Computed values

Q: What does PET-MAD-S 1.6 (machine-learned potential) give for Pd2LaMg [R-3m, rhombohedral]?
A: The ΔH_f is -0.77 eV atom⁻¹.

Task: estimate the DFT-LDA result for Al5CuNi2 [Imm2, orthorhombic].
Answer: ΔH_f -0.28 eV atom⁻¹